First-principles data

Compound & Space group & System & Method & Remark & Result \\
\hline
WMoS$_{2}$Te$_{2}$ & - & As atom occupying a S lattice site ($\mathrm{As_{S}}$) (next to 1 Mo and 2 W) in a sheet, 1 of 12 replaced & HISS & doubtful: the run may have ended in a false, metastable or unconverged electronic or spin state & electron affinity 4.40 eV \\
Cs$_{2}$PbF$_{6}$ (11-20) & P-3m1, No. 164 & 6.4 Å thick & HSE06 & - & calculated band gap 6.00 eV \\
Sr4Se3Te & I4/mmm & - & TASK & - & hole mass (harmonic mean over directions) 0.530 m_e \\
Ga$_{6}$N$_{5}$P & R3, No. 146 & neutral antisite P on the Ga sublattice ($\mathrm{P_{Ga}}$) (site 4 of 4), 24-atom simulation cell, with respect to the elemental phases & HSE06 & doubtful: it includes the strain energy of another functional's geometry & defect formation energy 3.95 eV \\
InNbO4 & P2/c & Zn substituting for Nb, 1 in 4 & r2SCAN+D3(BJ)-ATM & - & net spin moment of the cell 3 μB; largest spin moment on one atom 0.823 μB \\
Nb$_{2}$W$_{3}$Mo$_{4}$ (11-20) & P-3m1, No. 164 & 6.7 Å thick & PET-OMat-S (machine-learned potential) & - & surface energy 2.89 J/m2 \\
BiTeO$_{4}$ & Cc, No. 9 & neutral Te-site vacancy ($\mathrm{V_{Te}}$) (3-fold site), 24-atom host supercell & HSE06 & - & calculated widest gap near the Fermi level 1.294 eV; calculated gap between filled and empty levels 1.271 eV \\
Ga$_{5}$P$_{3}$As$_{2}$ (100) & Imm2, No. 44 & 5.9 Å thick & LDA+SOC & - & ionization energy 5.48 eV \\
L21 TiNi$_{2}$Ga (110) & - & 8.2 Å thick & PBEsol & - & work function 4.35 eV \\
Cr3Si-type V$_{3}$Ge & - & Re atom occupying a Ge lattice site ($\mathrm{Re_{Ge}}$), 1 of 8 replaced & LDA & - & density of states within about 0.4 eV of the Fermi level 1.165 states/eV per atom \\
B20 NiSi (001) & P2$_{1}$3, No. 198 & 11.2 Å thick & LDA & doubtful: it includes the strain energy of another functional's geometry & surface energy 1.14 J/m2 \\
tetragonal Cs$_{2}$AgF$_{4}$ (100) & - & 11.1 Å thick & HSE06 & doubtful: it includes the strain energy of another functional's geometry & surface energy 0.12 J/m2 \\
SbS$_{2}$ & C2/m, No. 12 & two-dimensional structure, 2-layer-thick film & r2SCAN+rVV10 & - & cleavage energy 0.40 J/m2 \\
In$_{7}$GaSe$_{6}$S$_{2}$ & P1, No. 1 & neutral Se-site vacancy ($\mathrm{V_{Se}}$) (site 3 of 6), 32-atom host supercell & rVV10 & - & calculated widest gap near the Fermi level 0.294 eV; calculated gap between filled and empty levels 0.294 eV \\
TiRhCuSn & F-43m, No. 216 & - & r2SCAN+SOC & doubtful: the gap is so narrow that the bands may be crossed or inverted & calculated band gap 0.03 eV \\
MnNi$_{3}$ (0001) & P6$_{3}$/mmc, No. 194 & 6.1 Å thick & r2SCAN+rVV10 & - & work function 4.70 eV \\